DFT results

Formula & Case & Method & Remark & Result \\
\hline
chlorine-terminated germanium (111) with one Ge-Cl bond per top-layer atom & etch step (*Ge)3GeCl + HF(g) → (*Ge)2GeClF + *GeH (HF breaking the Ge-Ge back bond), simulation box with 1.25 nm² in-plane area & transition-state theory on HSE06-D3(BJ)//r2SCAN+rVV10 & r2SCAN+rVV10 missed its lab check on barriers & base-10 logarithm of the reaction rate in s⁻¹ per unoccupied site, starting from the gaseous reactant at 1 Torr and 25 °C -37.3; base-10 logarithm of the reaction rate in s⁻¹ per unoccupied site, starting from the gaseous reactant at 1 Torr and 250 °C -20.2; base-10 logarithm of the reaction rate in s⁻¹ per unoccupied site, starting from the gaseous reactant at 1 Torr and 600 °C -11.0; log₁₀[k(25 °C)/s⁻¹] for reaction from the adsorbed complex -30.7 \\
Si(111) with one H bonded to every outermost Si atom & etch step (*Si)GeI3 + HF(g) → *SiH + GeI3F(g) (HF breaking the last Ge-Si back bond), periodic surface cell, 1.15 nm² in area & transition-state theory on HSE06-D3(BJ)//r2SCAN+rVV10 with a CCSD(T) cluster correction & r2SCAN+rVV10 missed its lab check on barriers & log10 of the rate per vacant site in s⁻¹ for barrier crossing from the gas phase, 1 Torr and 25 °C -39.8; log10 of the rate per vacant site in s⁻¹ for barrier crossing from the gas phase, 1 Torr and 250 °C -21.5; log10 of the rate per vacant site in s⁻¹ for barrier crossing from the gas phase, 1 Torr and 600 °C -11.6; log10 of the rate coefficient in s⁻¹ for crossing the activation barrier from the adsorbed state, 25 °C -33.6; log10 of the rate coefficient in s⁻¹ for crossing the activation barrier from the adsorbed state, 250 °C -14.2 \\
a-SiO$_2$ with Si-CH$_3$ species at an areal density of 4.1 nm⁻² & etch step (*O)2Si(CH3)2 + HCl(g) → (*O)2SiCl(CH3) + CH4(g) (HCl replacing CH3), reacting Si: initial d(Si-O) = 1.64, 1.65 Å, d(Si-C) = 1.84, 1.85 Å, 1.84 Å bond broken, 1.45 nm² supercell & transition-state theory on r2SCAN+rVV10 & this method missed its lab check on barriers; may include the release of crowding strain; one patch of a glass that a learned potential made; one site of one small amorphous model & base-10 logarithm of the reaction rate in s⁻¹ per unoccupied site, starting from the gaseous reactant at 1 Torr and 25 °C -23.9; base-10 logarithm of the reaction rate in s⁻¹ per unoccupied site, starting from the gaseous reactant at 1 Torr and 250 °C -12.6; base-10 logarithm of the reaction rate in s⁻¹ per unoccupied site, starting from the gaseous reactant at 1 Torr and 600 °C -6.6; log₁₀[k(25 °C)/s⁻¹] for reaction from the adsorbed complex -19.5; log₁₀[k(250 °C)/s⁻¹] for reaction from the adsorbed complex -6.3; log₁₀[k(600 °C)/s⁻¹] for reaction from the adsorbed complex 0.7 \\
β-Si$_3$N$_4$(0001) surface with 6.0 NH$_2$ groups and 6.0 NH groups per nm² & etch step (*N)2SiF2 + HCOOH(g) → (*N)SiF2(OCHO) + *NH (HCOOH breaking the Si-N back bond; once the site has reacted with 1 HF; the site also has a dative bond to *NH2), simulation box with 1.50 nm² in-plane area & transition-state theory on HSE06-D3(BJ)//r2SCAN+rVV10 & r2SCAN+rVV10 missed its lab check on barriers & base-10 logarithm of the reaction rate in s⁻¹ per unoccupied site, starting from the gaseous reactant at 1 Torr and 250 °C -25.8; base-10 logarithm of the reaction rate in s⁻¹ per unoccupied site, starting from the gaseous reactant at 1 Torr and 600 °C -15.6; log₁₀[k(25 °C)/s⁻¹] for reaction from the adsorbed complex -45.4; log₁₀[k(250 °C)/s⁻¹] for reaction from the adsorbed complex -21.1; log₁₀[k(600 °C)/s⁻¹] for reaction from the adsorbed complex -8.3 \\
chlorine-terminated Si(001)-2×1 surface & reaction PH3(g) + Cl* → PH2* + HCl(g) (exchange with a surface group; the two bonds swap partners) at a surface Ge atom next to Si, slab model with a 2.36 nm² lateral cell & transition-state theory on ωB97M-V//r2SCAN+rVV10 & not checked against measurements & log₁₀ of the rate of crossing the barrier from the gas, per free site, in s⁻¹, at p = 1 Torr and T = 400 °C -3.0; log₁₀ of the rate of crossing the barrier from the gas, per free site, in s⁻¹, at p = 1 Torr and T = 600 °C -1.8; log₁₀ of the rate of crossing the barrier from the gas, per free site, in s⁻¹, at p = 1 Torr and T = 800 °C -0.9; log₁₀ of the rate of crossing the barrier from the gas, per free site, in s⁻¹, at p = 1 Torr and T = 1000 °C -0.3 \\
Si(001)-(2×1):H with one C atom in the nearest like top-layer position not directly bonded to the reaction site, which is itself not part of the H coverage & reaction Si2H6(g) → SiH3* + SiH3* (dissociative adsorption) at the two atoms of one dimer (bare Si and bare Si), slab model with a 2.36 nm² lateral cell & transition-state theory on r2SCAN+rVV10 & this method missed its lab check on barriers & log₁₀ of the rate of crossing the barrier from the gas, per free site, in s⁻¹, at p = 1 Torr and T = 400 °C 0.9; log₁₀ of the rate of crossing the barrier from the gas, per free site, in s⁻¹, at p = 1 Torr and T = 600 °C 1.1; log₁₀ of the rate of crossing the barrier from the gas, per free site, in s⁻¹, at p = 1 Torr and T = 800 °C 1.3; log₁₀ of the rate of crossing the barrier from the gas, per free site, in s⁻¹, at p = 1 Torr and T = 1000 °C 1.4; lg(k/s⁻¹), adsorbed state → TS, at 400 °C 9.0; lg(k/s⁻¹), adsorbed state → TS, at 600 °C 9.8 \\